ScFe4Ga (F-43m), neutral Fe vacancy, 24-atom cell / BEEF-vdW / density of states within about 0.4 eV of the Fermi energy 0.959 states/eV per atom / spin polarization near the Fermi level -32.88 % / total magnetic moment per cell 28.48 Bohr magnetons / largest atomic spin magnetic moment 2.202 Bohr magnetons
SrZn2In (R3m), neutral B interstitial, 32-atom cell, from the pure elements / r2SCAN+D3(BJ)-ATM / energy of formation 1.76 eV
monoclinic gallium sesquisulfide (Cc, monoclinic), Na substitutional on Ga (site 1 of 2), doped with 6.25% sodium / HSE06 / lattice parameter a 11.60 Å / cell parameter along the b axis 6.431 Å / lattice constant c 7.047 Å / avg. dopant–NN distance (4 neighbors) 2.670 Å / change in cell volume per atom 1.545 %
In5Al3P3As5 (Pm, monoclinic), neutral As vacancy (site 4 of 5), 32-atom supercell / r2SCAN / computed energy gap between occupied and unoccupied states 0.000 eV
InGa5P4As2 (C222, orthorhombic), S substitutional on As, 1 out of 4 / r2SCAN+D3(BJ)-ATM / substitution energy 0.47 eV
Fe3GaAl2 (P4/mmm) / PBEsol / transverse sound velocity vt of the polycrystalline aggregate 3.865 km/s / elastic Debye temperature θD 566.6 K
Cr2Te2BrI (Pmm2, orthorhombic), two-dimensional structure, 1 ML / r2SCAN+D3(BJ) / magnetization M 1.02 μ_B/atom
perovskite yttrium chromite / r2SCAN (remark: not the ground state) / magnetization M 0.60 μ_B/atom
CaSc2Pt3 (P4/mmm, tetragonal), Ni substitutional on Pt (14-fold site), 1 out of 12 / LDA (remark: doubtful: it includes the strain energy of another functional's geometry) / substitution energy 1.48 eV
Ti3TaGa2C2 (P3m1, trigonal), N substitutional on C (next to 6 Ti), 1 out of 8 / r2SCAN+SOC / density of states within about 0.4 eV of the Fermi energy 0.315 states/eV per atom
Hf2Zr3N4 (P-3m1, trigonal), (10-11) surface, film thickness 10.9 Å / LDA / work function φ 3.22 eV
dicopper trioxide (Cmmm, orthorhombic), neutral Cu vacancy (site 2 of 3), 30-atom supercell / HSEsol / total magnetic moment per cell 11 Bohr magnetons / largest atomic spin magnetic moment 1.051 Bohr magnetons
BaNiZnAs2 (I-4m2, tetragonal), (100) surface, film thickness 6.1 Å / PBEsol+DMFT / maximum long-time d-shell magnetic moment in the paramagnetic phase 0.421 Bohr magnetons / maximum equal-time d-shell moment 1.001 Bohr magnetons / mass enhancement m*/m 1.560
LaPbO2Cl (P21/m, monoclinic) / HSE06 / E_form -2.42 eV/atom
wurtzite boron phosphide, Sb substitutional on B, 1 out of 36 / r2SCAN / lattice parameter a 3.225 Å / lattice constant c 5.319 Å / avg. dopant–NN distance (4 neighbors) 2.387 Å / change in cell volume per atom 2.568 %
rhombohedral Ni3Se2 (R32), (10-10) surface, 5.1 Å film / HSEsol / work function φ 5.20 eV
A15 niobium stannide (Pm-3n, cubic), Ca substitutional on Nb, 1 out of 24 / GAM (remark: doubtful: it includes the strain energy of another functional's geometry) / substitution energy 2.53 eV
Mn2AsSb (P-6m2, hexagonal) / PBEsol / density of states within about 0.2 eV of the Fermi energy 0.644 states/eV per atom / mean magnitude of the group velocity on the Fermi surface 3.247 10⁵ m/s / spin polarization near the Fermi level -28.04 % / largest atomic spin magnetic moment 2.769 Bohr magnetons
AgHg2AlTe4 (I-42m, tetragonal) / PET-MAD-S 1.6 (machine-learned potential) / Voigt–Reuss–Hill shear modulus 13.39 GPa / polycrystalline Young's modulus (Hill) 36.37 GPa / elastic stiffness coefficient c11 53.34 GPa / elastic stiffness coefficient c12 38.55 GPa / elastic stiffness coefficient c13 37.45 GPa / elastic stiffness coefficient c33 51.25 GPa
WIr8 (I4/mmm, tetragonal), (001) surface, film thickness 5.8 Å / HISS / density of states within about 0.2 eV of the Fermi energy 0.908 states/eV per atom
Al2PAs (P-6m2), Ge substituting for As, 1 in 9 / r2SCAN / density of states within about 0.4 eV of the Fermi energy 0.192 states/eV per atom
RuPtNi2 (I-4m2), (100) surface, 3.6 Å film / HSE06 / computed VBM–CBM gap 0.00 eV
Hf5Si4 (P-31m, trigonal) / r2SCAN / lattice parameter a 8.114 Å / lattice constant c 5.553 Å
TiRh6Al5 (Cmmm), (010) surface, 19.0 Å film / HSE06 / density of states within about 0.2 eV of the Fermi energy 0.316 states/eV per atom